1. Cd2HgTe3 (Cm), Bi substituting for Hg (site 1 of 2), 1 in 6: HSE06 calculated widest gap near the Fermi level 1.147 eV, calculated gap between filled and empty levels 0.000 eV
2. ZnInAlO4 (Cmcm), neutral O vacancy (next to 1 Al, 1 In and 1 Zn), 28-atom cell: GW (G₀W₀@r2SCAN) calculated widest gap near the Fermi level 3.295 eV, calculated gap between filled and empty levels 3.295 eV
3. LaSc2BiO6 (Pmm2), substitutional Sb on the Bi site, 1 in 4: r2SCAN+SOC calculated widest gap near the Fermi level 3.269 eV, calculated gap between filled and empty levels 3.269 eV
4. RhAsP (P1), neutral interstitial H, 36-atom cell: HSE06 calculated widest gap near the Fermi level 0.304 eV, calculated gap between filled and empty levels 0.000 eV
5. cubic perovskite cesium strontium trifluoride, substitutional Ba on the Sr site, 1 in 8: HSE06 calculated widest gap near the Fermi level 7.842 eV, calculated gap between filled and empty levels 7.842 eV
6. ferroelectric LiNbO3 (R3c), In substituting for Nb, 1 in 8: RS-DDH calculated widest gap near the Fermi level 2.991 eV, calculated gap between filled and empty levels 1.684 eV, net spin moment of the cell 2 μB, largest spin moment on one atom 0.573 μB [experiment: LiNbO3 (R3c): optical gap 3.9 eV (single crystal, 298 K, approximate, absorption edge near 320 nm, undoped, unreduced)]
7. Na2MgAlF7 (Imma), neutral F vacancy (next to 1 Al and 1 Mg), 44-atom cell: PBE0-1/3 calculated widest gap near the Fermi level 6.574 eV, calculated gap between filled and empty levels 3.331 eV, net spin moment of the cell 1 μB, largest spin moment on one atom 0.060 μB
8. Zn2GeO4 (zinc orthogermanate) (I4_1/amd), substitutional Sn on the Ge site, 1 in 4: LDA (remark: doubtful) calculated widest gap near the Fermi level 1.279 eV [experiment: undoped Zn2GeO4 (R-3): band gap 4.9 eV (300 K)]